Computed values

Crystal & Symmetry & Method & Result \\
\hline
triclinic VSc7La8O24 & P-1, no. 2 & HSE06 & formation energy per atom -3.62 eV atom⁻¹ \\
tetragonal CuZrSiAs(111) slab & P4/nmm, no. 129 & r2SCAN & work function φ 4.33 eV \\
alpha-ThSi2-type CaSi2(112) slab & - & r2SCAN & work function φ 3.96 eV \\
trigonal SnNb5(01-12) slab & P-3m1, no. 164 & r2SCAN & surface energy σ 2.07 J m⁻² \\